Calculated properties

covellite CuS, at the r2SCAN equilibrium geometry by PBEsol + Boltzmann transport with a constant mean free path (remark: the same calculation in r2SCAN missed its lab check; so anisotropic that a polycrystal's value can lie far from the mean) -> ordinary low-field Hall coefficient RH for B ∥ a at 295 K (negative for electrons) 3.93 ×10⁻¹⁰ m³/C, ordinary Hall resistivity per unit field ρH/B at 295 K for weak B along c (negative for electron-like conduction) 6.53 ×10⁻¹⁰ m³/C, ordinary Hall coefficient R0 in the weak-field limit at 295 K, averaged over directions (negative for electron-like carriers) 4.80 ×10⁻¹⁰ m³/C
Heusler MgNi2In in Fm-3m by r²SCAN + Boltzmann transport with electron-phonon scattering (remark: this method missed its lab check on Hall coefficients for a constant mean free path; may not be converged; the functionals disagree on the Hall coefficient's sign) -> ordinary RH at 295 K (low-field limit, negative if electron-like) 0.106 ×10⁻¹⁰ m³/C, μ_Hall (T = 295 K, e-ph scattering only) 1.7 cm2/V·s